Computed values

Formula; System; Method; Remark; Reactive adsorption energy from the gas (negative if exothermic) [eV]
SiMe3(NHSiMe3) adsorbed on bare Si(100), with buckled dimers (p(2×2)); coverage 0.85 per nm², reacted: split into SiC3H9 (on Si) and SiC3H10N (on Si), 1 Si-N bond opened; RPBE-D3//r²SCAN+rVV10; "the same calculation in r2SCAN+rVV10 missed its lab check; other products may be lower"; -2.25
AlMe2Cl adsorbed on amorphous SiO2 with 4.1 F per nm²; coverage 0.69 per nm², reacted: split into AlCH3Cl (on O) and CH3 (on Si), 1 Al-C bond opened; RPBE-D3//r²SCAN+rVV10; "not checked against measurements; one small patch, and a learned potential made the glass; counts from the monomer, though the vapour can be largely dimers; the surface is metastable, as it has a lower form; other products may be lower"; -1.82
EtSH adsorbed on bare monoclinic HfO2(-111); coverage 0.76 per nm², reacted: split into C2H5S (on Hf) and H (on O), 1 S-H bond opened; RPBE-D3//r²SCAN+rVV10; "not checked against measurements; other products may be lower"; -1.26